First-principles data

With ωB97M-V/SMD//B3LYP-D4, we obtain for the intermediate in the aqueous cleavage of the B-F bond of [B(OH)F2-F]⁻ by OH⁻ (3 further explicit waters, etchant at 1 mol/L, dissociative path; at this point: with the bond broken and nothing in its place) (remark: continuum solvation is poor at so high a charge) an IAO net charge q(B) of the central atom of 1.05 e and an IAO atomic charge on the departing F atom of -0.74 e.
With ωB97M-V/SMD//B3LYP-D4, we obtain for the intermediate in the aqueous cleavage of the B-F bond of [B(OH)2F-F]⁻ by water (3 further explicit waters, in pure water, dissociative path; at this point: with the bond broken and nothing in its place) an IAO net charge q(B) of the central atom of 1.05 e and an IAO atomic charge on the departing F atom of -0.65 e.
With ωB97M-V/SMD//B3LYP-D4, we obtain for the second transition state in the aqueous cleavage of the B-O bond of [B(OH)3-OH]⁻ by H2O2 (keeping its O-O bond) (3 further explicit waters, etchant at 1 mol/L, dissociative path; at this point: B-O forms) an IAO net charge q(B) of the central atom of 0.90 e, an IAO atomic charge on the departing O atom of -0.82 e and a Wiberg bond order of the B–O bond being formed of 0.20.
With ωB97M-V/SMD//B3LYP-D4, we obtain for the second transition state in the aqueous cleavage of the B-F bond of [B(OH)F2-F]⁻ by OH⁻ (3 further explicit waters, etchant at 1 mol/L, dissociative path; at this point: B-O forms) (remark: continuum solvation is poor at so high a charge) an IAO net charge q(B) of the central atom of 0.98 e, an IAO atomic charge on the departing F atom of -0.72 e and a Wiberg bond order of the B–O bond being formed of 0.27.
Calculations on the second transition state in the aqueous cleavage of the B-O bond of [BF(OH)2-OH]⁻ by HF (3 further explicit waters, etchant at 1 mol/L, dissociative path; at this point: B-F forms) with ωB97M-V/SMD//B3LYP-D4 yield an IAO net charge q(B) of the central atom of 1.00 e, an IAO atomic charge on the departing O atom of -0.81 e and a Wiberg bond order of the B–F bond being formed of 0.18.
With ωB97M-V/SMD//B3LYP-D4, we obtain for the intermediate in the aqueous cleavage of the B-O bond of [B(OH)3-OSiH3]⁻ (a cluster model of borosilicate glass) by water (helped by H3PO4) (3 further explicit waters, etchant at 1 mol/L, dissociative path; at this point: with the bond broken and nothing in its place) an IAO net charge q(B) of the central atom of 0.96 e and an IAO atomic charge on the departing O atom of -0.92 e.
Calculations on the second transition state in the aqueous cleavage of the B-F bond of [B(OH)2F-F]⁻ by water (helped by HF) (3 further explicit waters, etchant at 1 mol/L, dissociative path; at this point: B-O forms and H transfer) with ωB97M-V/SMD//B3LYP-D4 yield an IAO net charge q(B) of the central atom of 1.00 e, an IAO atomic charge on the departing F atom of -0.60 e and a Wiberg bond order of the B–O bond being formed of 0.26.
With ωB97M-V/SMD//B3LYP-D4, we obtain for the intermediate in the aqueous cleavage of the B-O bond of [B(OH)2F-OSiH3]⁻ (a cluster model of borosilicate glass) by H3PO4 (3 further explicit waters, etchant at 1 mol/L, dissociative path; at this point: with the bond broken and nothing in its place) an IAO net charge q(B) of the central atom of 1.06 e and an IAO atomic charge on the departing O atom of -0.89 e.
With ωB97M-V/SMD//B3LYP-D4, we obtain for the intermediate in the aqueous cleavage of the B-O bond of [B(OH)3-OSiH3]⁻ (a cluster model of borosilicate glass) by F⁻ (3 further explicit waters, etchant at 1 mol/L, dissociative path; at this point: with the bond broken and nothing in its place) (remark: continuum solvation is poor at so high a charge) an IAO net charge q(B) of the central atom of 0.95 e and an IAO atomic charge on the departing O atom of -1.04 e.
Calculations on the second transition state in the aqueous cleavage of the B-O bond of [B(OH)3-OSiH3]⁻ (a cluster model of borosilicate glass) by H3PO4 (3 further explicit waters, etchant at 1 mol/L, dissociative path; at this point: B-O forms) with ωB97M-V/SMD//B3LYP-D4 yield an IAO net charge q(B) of the central atom of 0.90 e, an IAO atomic charge on the departing O atom of -0.90 e and a Wiberg bond order of the B–O bond being formed of 0.35.
With ωB97M-V/SMD//B3LYP-D4, we obtain for the second transition state in the aqueous cleavage of the B-F bond of [B(OH)2F-F]⁻ by OH⁻ (3 further explicit waters, etchant at 1 mol/L, dissociative path; at this point: B-O forms and H transfer) (remark: continuum solvation is poor at so high a charge) an IAO net charge q(B) of the central atom of 0.97 e, an IAO atomic charge on the departing F atom of -0.72 e and a Wiberg bond order of the B–O bond being formed of 0.29.
With ωB97M-V/SMD//B3LYP-D4, we obtain for the intermediate in the aqueous cleavage of the B-O bond of [B(OH)2F-OSiH3]⁻ (a cluster model of borosilicate glass) by OH⁻ (3 further explicit waters, etchant at 1 mol/L, dissociative path; at this point: with the bond broken and nothing in its place) (remark: continuum solvation is poor at so high a charge) an IAO net charge q(B) of the central atom of 0.94 e and an IAO atomic charge on the departing O atom of -1.05 e.